Computed values

clean TiN(100) slab versus an a-Si3N4 slab with mixed termination (4.3 NH2 + 4.3 NH per nm²), initial uptake of bis(ethylcyclopentadienyl)ruthenium after the inhibitor hexamethyldisilazane (100 Pa; a layer with a one-molecule gap in each cell wherever it stays), partial pressure of the precursor: 10 Pa by transition-state theory on r²SCAN+rVV10 (no better than guessing on published processes) (remark: this method missed its lab check on sticking probabilities; first steps on ideal surfaces, not a film's selectivity; one patch of a glass that a learned potential made; the slab has a lower form; this approach missed its lab check on selectivity; uptake on Si3N4 is rough; uptake on TiN(100) is rough) → log10 of the uptake rate on TiN(100) over that on Si3N4 (250 °C) 18.7, log10 of the uptake rate on TiN(100) over that on Si3N4 (350 °C) 15.8